Relaxed structures from a DFT study of the reaction RhCl(CO)2* → RhCl(CO)* + CO* on Rh(111) precovered with 5.0 C2H5 per nm²

They can include metastable forms and reference structures, such as a clean host or a free molecule. Learned potentials proposed many of the starting structures, and made any amorphous part.

A slab (C10H25Rh64), relaxed in rev-vdW-DF2 with the first 32 atoms held:
99
Lattice="10.7803 0 0 -5.3901 9.336 0 0 0 25" pbc="T T F"
Rh 0 1.556 6
Rh 2.695 1.556 6
Rh 5.39 1.556 6
Rh 8.085 1.556 6
Rh -1.347 3.89 6
Rh 1.347 3.89 6
Rh 4.043 3.89 6
Rh 6.738 3.89 6
Rh -2.695 6.224 6
Rh 0 6.224 6
Rh 2.695 6.224 6
Rh 5.39 6.224 6
Rh -4.043 8.558 6
Rh -1.348 8.558 6
Rh 1.348 8.558 6
Rh 4.043 8.558 6
Rh 1.347 0.778 8.2
Rh 4.043 0.778 8.2
Rh 6.738 0.778 8.2
Rh 9.433 0.778 8.2
Rh 0 3.112 8.2
Rh 2.695 3.112 8.2
Rh 5.39 3.112 8.2
Rh 8.085 3.112 8.2
Rh -1.347 5.446 8.2
Rh 1.347 5.446 8.2
Rh 4.043 5.446 8.2
Rh 6.738 5.446 8.2
Rh -2.695 7.78 8.2
Rh 0 7.78 8.2
Rh 2.695 7.78 8.2
Rh 5.39 7.78 8.2
Rh 2.693 9.332 10.347
Rh 0.015 0.001 10.364
Rh 5.384 0.005 10.379
Rh -1.343 2.34 10.351
Rh 4.044 2.331 10.374
Rh 6.72 2.33 10.362
Rh 1.358 2.352 10.38
Rh 0.012 4.675 10.385
Rh 2.681 4.673 10.392
Rh 5.379 4.676 10.358
Rh 8.082 4.671 10.357
Rh -4.05 7.013 10.382
Rh -1.334 6.997 10.37
Rh 1.343 6.995 10.379
Rh 4.023 6.996 10.373
Rh -2.689 9.333 10.399
Rh -0.016 1.571 12.51
Rh 2.686 1.564 12.524
Rh 8.09 1.57 12.506
Rh -1.364 3.893 12.507
Rh 4.041 3.87 12.508
Rh 6.729 3.889 12.509
Rh -2.731 6.206 12.515
Rh 5.385 6.242 12.524
Rh 1.384 8.58 12.496
Rh 4.03 8.59 12.503
Rh -0.025 6.256 12.641
Rh -1.37 8.551 12.563
Rh 5.412 1.568 12.683
Rh 1.33 3.899 12.673
Rh 2.717 6.23 12.676
Rh -4.073 8.58 12.676
C -0.64 7.182 14.441
H -1.143 8.222 14.421
C 3.54 6.178 14.618
H 4.605 6.525 14.582
C 5.562 1.463 14.774
C 1.144 3.717 14.759
C -4.172 8.583 14.772
H 0.125 3.332 14.939
H 3.58 5.117 14.902
H -2.481 6.047 14.876
H 0.324 7.419 14.917
H 6.145 0.55 14.986
H 2.231 1.832 14.988
H 4.479 8.979 15.048
H 0.093 1.098 15.098
H 4.526 1.295 15.111
H 1.183 4.751 15.128
H -4.224 7.522 15.066
H -3.2 8.977 15.111
H 7.238 2.806 15.171
H 5.648 3.603 15.235
C -1.506 6.305 15.339
C 0.068 0.03 15.375
C 2.185 2.844 15.434
H 3.197 3.268 15.37
H 2.587 8.016 15.36
C 6.183 2.666 15.465
H -1.001 5.356 15.568
C 2.794 6.982 15.677
H 1.835 6.507 15.932
H -1.731 6.817 16.294
H 1.949 2.707 16.508
H -5.301 9.315 16.483
H 6.161 2.535 16.565
H 3.387 7.032 16.609
